With HSE, we obtain for PuOBr [P4/nmm] a calculated minimum direct band gap of 2.85 eV.